First-principles data

In experiments on LaGe2 (phase not stated), the resistivity is 87 μΩ cm (298 K). When lanthanum digermanide (LaGe2) in No. 166 is calculated with PBEsol, the intrinsic resistivity at 300 K is 34 micro-ohm cm.

When Sr2IrGe in No. 160 is calculated with r2SCAN, the intrinsic resistivity at 300 K is 29 micro-ohm cm.

We ran PBEsol on YZr3 in Pmm2 and found that its intrinsic resistivity at 300 K is 55 micro-ohm cm.

Measurements on ZnAu (Pm-3m) find a resistivity of 7.9 μΩ cm (298 K). When ZnAu in R-3m (2 + 2 superlattice) is calculated with r2SCAN, the intrinsic resistivity at 300 K is 9 micro-ohm cm.

When CaPdGa2Si in No. 44 is calculated with r2SCAN, the intrinsic resistivity at 300 K is 17 micro-ohm cm.

When Pt2Ga2Al in No. 164 is calculated with r2SCAN, the intrinsic resistivity at 300 K is 9 micro-ohm cm.

When SrGa3Al4 in No. 123 is calculated with PBEsol, the intrinsic resistivity at 300 K is 18 micro-ohm cm.

When YCu3P in No. 107 (lattice parameters set to YRh3P values) is calculated with PBEsol, the intrinsic resistivity at 300 K is 18 micro-ohm cm.